CuZn3Ga in Cmcm, (010) surface, 17.2 Å film / HISS / electron work function: 4.0 eV
BeO in P6_3/m, H_i[0], beryllium-rich, 36 atoms/cell / PBEsol+D3(BJ) (remark: doubtful: it includes the strain energy of another functional's geometry) / formation enthalpy: 2.3 eV
AgFSrTe in P4/nmm, P_Te, 1-in-8 replacement / r2SCAN+D3(BJ)-ATM (remark: doubtful: it includes the strain energy of another functional's geometry) / substitutional energy: 1.5 eV
CaCu2GeSe4 in I-42m, (100) surface, t_film = 6.1 Å / HSE12s / calculated smallest direct gap: 1.993 eV